Computed values

## clean (110) facet of W, reaction HfCpCl3 → Hf(C5H5)Cl2* + Cl* (HfCpCl3 = trichloro(cyclopentadienyl)hafnium) at a full inhibitor layer of bis(dimethylamino)dimethylsilane (bound by SiMe2(NMe2)2 → SiC4H12N* + C2H6N*; 1.3 per nm²), less one molecule per cell,, in-plane cell area 1.48 nm², pressure of the gas 10 Pa
transition-state theory on rev-vdW-DF2//r2SCAN+rVV10 results
remark: not checked against measurements; an upper limit; with estimated vibrations
log₁₀ of the net reaction rate per surface site (s⁻¹) at 150 °C, side reactions ignored: 4.1
log₁₀ of the net reaction rate per surface site (s⁻¹) at 250 °C, side reactions ignored: 4.1
log₁₀ of the net reaction rate per surface site (s⁻¹) at 350 °C, side reactions ignored: 3.9

## freestanding HfO2 membrane with (100) faces and 6 cation layers, derived from the monoclinic P21/c polymorph, after adsorption of 3 H2O per 27 Å² on each of the two surfaces
r2SCAN on r2SCAN+rVV10 geometries results
remark: the same calculation in r2SCAN+rVV10 missed its lab check
surface energy σ (mean of both faces, relative to the crystal and free H2O at 0 K): -0.4 J/m^2
adsorption energy per H2O relative to the bare film (negative if favorable): -1.352 eV

## Al(Me-amd)(CH3)2 adsorbed on Cu(111), Me-amd: N,N'-dimethylacetamidinate
r2SCAN+rVV10//rev-vdW-DF2 results
remark: the same calculation in rev-vdW-DF2 missed its lab check on binding energies
harmonic free energy of adsorption at 10 Pa and 200 °C: 0.23 eV
harmonic free energy of adsorption at 10 Pa and 300 °C: 0.56 eV
harmonic free energy of adsorption at 10 Pa and 400 °C: 0.89 eV

## a-InGaZnO4 at a low density of 5.53 g/cm³, O atom (bonded to 1 In and 1 Ga; 3.59 Å from the defect) at interstitial H (charge -1; as H on metal; nearest metals Zn at 1.7 Å, In at 1.9 Å, Zn at 3.0 Å, Ga at 3.3 Å and Ga at 3.5 Å)
HSE06 on r2SCAN geometries results
remark: such values missed their lab check; a learned potential made the glass; usually not the lowest form at this charge
NQCC C_Q for ¹⁷O: 5.04 MHz